DFT results

BaZnBiF (P4/nmm); r2SCAN+rVV10; density of electronic states at εF 0.074 per eV per atom
SrPd3 (R-3m); r2SCAN; enthalpy of formation -0.5 eV per atom
LiTlNiF6 (P42nm); r2SCAN+U; principal EFG component Vzz at the Li site -0.028 ×10²¹ V/m²; EFG asymmetry parameter η at the Li site 0.52; size of the Li NMR quadrupolar coupling CQ 0.027 MHz; highest zero-field quadrupole resonance frequency of the Li nuclei 0.014 MHz; principal EFG component Vzz at the Tl site 11.0 ×10²¹ V/m²; EFG asymmetry parameter η at the Tl site 0.56
SrPtZn2 (R-3m, #166); r2SCAN; ρ × λ (worst axis) 38.4 ×10⁻¹⁶ Ω m²
Cs4Pm3TbSe8 (R-3m, #166); r2SCAN+rVV10 shifted to the HSE06 gap; ordinary refractive index at 589 nm 2.50; refractive index along the c axis at 589 nm 2.37
Dy4Zn5Ge6 (Cmc2_1, #36); r2SCAN; density of electronic states at εF 0.076 per eV per atom
Ag15InSn4 (P4/mmm, #123); r2SCAN; 4d-projected electron count per Ag site in the occupied bands 9.8; DOS-weighted average of E − EF over occupied Ag 4d states -5.04 eV; 5s-projected electron count per In site in the occupied bands 1.4; DOS-weighted average of E − EF over occupied In 5s states -5.94 eV; 5p-projected electron count per In site in the occupied bands 2.5; DOS-weighted average of E − EF over occupied In 5p states -3.34 eV
Ca2Pd9Sn3 (Cmcm, #63); r2SCAN; 4d-projected electron count per Pd site in the occupied bands 9.4; DOS-weighted average of E − EF over occupied Pd 4d states -2.92 eV; 5s-projected electron count per Sn site in the occupied bands 1.4; DOS-weighted average of E − EF over occupied Sn 5s states -8.12 eV; 5p-projected electron count per Sn site in the occupied bands 2.8; DOS-weighted average of E − EF over occupied Sn 5p states -3.62 eV